Calculated properties

- BaAg5Ga2 (Immm), (010)-oriented surface, film thickness 3.8 Å: r²SCAN average nearest-neighbor distance 2.758 angstrom, film thickness measured between the outermost atomic centers 2.702 angstrom, separation of the closest pair of atoms 2.615 angstrom
- Cu6InGa (P-6m2), neutral In-on-Cu antisite (site 2 of 2), 24-atom cell: r2SCAN-L electronic density of states near the Fermi level (within about 0.4 eV) 0.298 states/eV per atom
- Mg2Cd2STe3 (Cm): GGA-PBEsol polycrystalline transverse sound velocity 1.716 km s⁻¹, Debye temperature (elastic) 183.2 K
- Ni2HfGe2 (I4/mmm), copper substitutional on nickel, 10% Cu substitution: HSE electronic density of states near the Fermi level (within about 0.4 eV) 0.346 states/eV per atom
- Ir3PtGe4 (Pm), ruthenium substitutional on iridium (site 1 of 3), 1 of 12 replaced: MACE-MPA-0 (machine-learned potential) ΔE_sub 0.18 eV
- Fe8Al2Si (C2/m), (100)-oriented surface, film thickness 5.0 Å: LDA electronic density of states near the Fermi level (within about 0.2 eV) 0.943 states/eV per atom, spin polarization P close to the Fermi level -50.78 %, maximum atom-resolved spin moment 2.327 Bohr magnetons
- Al3B2As5 (R3m), (11-20)-oriented surface, film thickness 7.5 Å: rev-vdW-DF2 theoretical E_g^dir 1.069 eV
- Hf3BSe3 (P21/m): SevenNet-l3i5 (machine-learned potential) G_Hill 45.73 GPa, E_VRH 115.3 GPa, Hill-averaged Poisson ratio 0.261, longitudinal wave velocity of the polycrystalline aggregate 3.902 km s⁻¹, polycrystalline transverse sound velocity 2.221 km s⁻¹, Debye temperature (elastic) 270.6 K
- Ta2Nb2Ru (C2/m): GGA-PBEsol theoretical band-gap energy 0.00 eV
- Mg3Bi2 (trimagnesium dibismuthide) (R-3c), (0001)-oriented surface, film thickness 14.3 Å: r²SCAN average nearest-neighbor distance 2.879 angstrom, film thickness measured between the outermost atomic centers 14.48 angstrom, separation of the closest pair of atoms 2.782 angstrom
- Ag2CuSn (P4/mmm), neutral Cu vacancy, 32-atom cell, from the pure elements: PET-MAD-S 1.6 (machine-learned potential) formation energy -0.03 eV
- wolframite-type zinc molybdenum oxide, (001)-oriented surface, film thickness 4.9 Å: HSEsol (remark: doubtful: it includes the strain energy of another functional's geometry) γ_surf 0.49 J/m^2
- Au3In3S3TeSe2 (Cm): HSE (remark: doubtful: this method may have relaxed the cell to another structure than the given one) average volume per atom 29.3 Å3/atom
- MoNiB2 (Pnma), (001)-oriented surface, film thickness 4.5 Å: r²SCAN vacuum work function 4.49 eV
- rock salt yttrium monosulphide (Fm-3m), (001)-oriented surface, film thickness 13.6 Å: r2SCAN+SOC (remark: doubtful: it includes the strain energy of another functional's geometry) γ_surf 0.65 J/m^2
- SrPtSbAs (Amm2): r²SCAN average volume per atom 24.5 Å3/atom